Calculated properties

Ge2SeTe (P6_3mc, hexagonal), temperature: 600, bands: hse06, carriers: holes, doping: 19 | derived from strained cells' stresses (r²SCAN+rVV10) | longitudinal sound velocity: 3.3 km s⁻¹
CaLuReO6 (P2) | r²SCAN | high-frequency dielectric constant: 3.36 | lowest zone-centre optical mode frequency: 20 cm^-1 | highest Γ-point phonon frequency including LO–TO splitting: 1014 cm^-1
InSe (C2/m, monoclinic) | HSE | calculated minimum direct band gap: 1.93 eV; vs expt.: InSe (rhombohedral, R3m): smallest direct gap = 1.35 eV
AgNiSr4 (Pmc2_1, orthorhombic) | r²SCAN | width of the transparency window above the lowest plasmon: 0.00 eV | energy width of the hyperbolic regime: 0.00 eV | chroma C*: 4 | lightness index L*: 80 | a*: 4 | b* component in CIE L*a*b* color space: 0.00
D022 Al3Ta | GGA-PBEsol | bulk resistivity at room temperature: 23.5 μΩ-cm; vs expt.: resistivity = 141.9 μΩ cm
Lu2O2Se (P-3m1, trigonal) | a calculation of effective masses (r²SCAN on HSE06's structure, without spin-orbit coupling) | mean hole effective mass m_h*: 0.73 m0 | electron DOS mass: 0.45 m0 | smallest principal value of the conduction-band effective mass tensor: 0.44 m0 | electron effective mass in the heaviest direction: 0.45 m0 | splitting between the lowest and next conduction bands at the conduction band minimum: 1.93 eV | valence-band DOS effective mass: 2.05 m0
Ag3O4V (Pmn2_1, orthorhombic) | r²SCAN | theoretical density: 6.20 g/cm^3 | formation energy ΔE_cp relative to the most competing phases: 21 meV atom⁻¹ | cohesive energy (E_coh): 4.32 eV per atom
Ga4P4S13Se3 (P1, triclinic) | r²SCAN | high-frequency dielectric constant ε_∞ (r2SCAN): 5.61